Computed values

Cd2Zn5S5Se2 (R3m) | DFT-PBEsol | elastic constant C13 44.28 GPa | elastic constant C33 125.5 GPa | elastic constant C44 22.31 GPa | Poisson's ratio (Hill average) 0.330
RbK2NbO4 (I-42m) | DFT-PBEsol | elastic constant C33 28.31 GPa | elastic constant C44 15.48 GPa | Poisson's ratio (Hill average) 0.368 | longitudinal speed of sound in a polycrystal 3.746 km/s | transverse speed of sound in a polycrystal 1.712 km/s | elastic Debye temperature 205.4 K
Ba2Sr4N3H3 (C2/m) | DFT-PBEsol | static dielectric constant 18.1
CaRu2SO5 (Cm) | SevenNet-0 (machine-learned potential) | shear modulus (Hill average) 25.29 GPa | Young's modulus (Hill average) 68.65 GPa | highest zone-centre vibration of the computed cell 520.5 cm⁻¹ | Poisson's ratio (Hill average) 0.357 | longitudinal speed of sound in a polycrystal 4.915 km/s | transverse speed of sound in a polycrystal 2.317 km/s
PdAuAg6 (P-6m2) | DFT (LDA) | density of states within about 0.4 eV of the Fermi level 0.273 states/eV per atom
K2SrThSe4 (P2/m), neutral O at an interstitial site, relative to the pure elements, supercell of 32 atoms | SevenNet-0 (machine-learned potential) | formation energy -1.33 eV
ilmenite-type magnesium metasilicate, Mg-site Ir, site fraction 1/14 | DFT-HSE06 (remark: doubtful: it includes the strain energy of another functional's geometry) | substitution energy 8.04 eV
In3PAs2 (Imm2), (100)-oriented surface, film thickness 8.5 Å | DFT (LDA) | electron affinity 4.22 eV